Computed values

crystal; space group; theory; remark; result
CaCoInSiV₄; I4/mmm, #139; r²SCAN; -; "density 5.44 g/cm³; energy above competing phases 207 meV/atom; cohesive energy 4.30 eV/atom; states at Fermi level 0.58 per eV per atom"
F₇SeV₃; C2/c, #15; r²SCAN+U; not an altermagnet; "spin polarisation of a current along its best direction 0.00 %; largest altermagnetic splitting 0.00 eV; mean altermagnetic splitting 0.000 eV"
FeGe₃Pd₂; Pnma, #62; GGA-PBEsol; -; "largest atomic moment 1.21 μB; magnetisation 0.00 T; size of the spin polarisation at Fermi level 0.00 %; lead of parallel spins over the best other order -11 meV per magnetic atom"
TaIr12In3B2; P-4m2; the RPA on the bulk modulus (on r²SCAN's orbitals); -; bulk modulus by the RPA 273 GPa
NiO₆W₂; Pnnm, #58; r²SCAN+U; -; calculated least direct gap 1.96 eV
(221) H₈HfSc₃ surface; Pm3̄m, #221; r²SCAN; -; surface energy 1.35 J/m2
Fe₂PdSe₃; Cmme, #67; r²SCAN+rVV10; -; volume 20.7 Å³/atom
MnRu₂Se₅; P2₁, #4; r²SCAN+rVV10; -; "largest atomic moment 4.26 μB; magnetisation 0.00 T; lead of parallel spins over the best other order -192 meV per magnetic atom"